Q: What does RPBE give for TaNbNi2Al4 (space group Cm, no. 8) (at 7.5 GPa)?
A: The volume is 14.3 Å3/atom.

Q: What does PBEsol give for LaB6 (space group Pm-3m, no. 221) (on the lattice of GdB6)?
A: The mean nearest-neighbour distance is 1.825 Å and the average nearest-neighbor distance at the 24-coordinate La site is 3.004 Å.

Task: estimate the MACE-MPA-0+D3(BJ) (machine-learned potential) result for YSc6N7 (space group C2/m, no. 12) (-1% biaxial strain in the (010) plane).
Answer: E(ε) − E(0) 3.427 meV/atom and average in-plane stress (σ_xx + σ_yy)/2 (tensile > 0) -4.795 GPa

Q: What does PBE give for Zr3Ni20B6 (space group Fm-3m, no. 225)?
A: The cell parameter a is 10.68 Å.
In the lab, it shows a = 10.594 Å (Cr23C6 type (tau)).

Task: estimate the PBEsol result for LaCoInGa (space group Cmmm, no. 65).
Answer: density 7.596 g cm⁻³, mean nearest-neighbour distance 2.628 Å, cell parameter a 4.277 Å, lattice parameter b 18.08 Å, c-axis lattice parameter 4.324 Å and average nearest-neighbor distance at the 6-coordinate Co site 2.590 Å

Q: What does PBE give for Zr4WC5 (space group R-3m, no. 166)?
A: The cell parameter a is 3.274 Å, the c-axis lattice parameter is 40.15 Å, the density is 8.137 g cm⁻³ and the mean nearest-neighbour distance is 2.299 Å.

Task: estimate the PBEsol result for Ba2FeNbO6 (space group P4/mmm, no. 123) (-2% biaxial strain in the (001) plane).
Answer: cell parameter a 3.914 Å, c-axis lattice parameter 8.445 Å, density 6.667 g cm⁻³, mean nearest-neighbour distance 2.121 Å, smallest first-neighbour distance of niobium 1.957 Å and d_max from Nb to its first coordination shell 1.977 Å

Task: estimate the PBEsol result for Ti3Co3Ge2Si (space group P-6, no. 174) (-2% biaxial strain in the (0001) plane).
Answer: cell parameter a 5.914 Å, c-axis lattice parameter 3.799 Å, density 7.127 g cm⁻³, mean nearest-neighbour distance 2.377 Å, smallest first-neighbour distance of silicon 2.254 Å and d_max from Si to its first coordination shell 2.558 Å